DFT results

Q: What does r2SCAN+rVV10 give for Ca<sub>2</sub>AlSbN<sub>4</sub> (space group #82)?
A: The heat of formation is -0.9 eV/atom.

Task: estimate the r2SCAN+rVV10 result for manganese oxyhydroxide (space group #4).
Answer: largest atomic magnetic moment 3.18 Bohr magnetons, saturation magnetisation μ_0M_s 0.00 T and magnetic energy difference ΔE = E<sub>other</sub> − E<sub>FM</sub> (lowest-energy other order) -31 meV per magnetic atom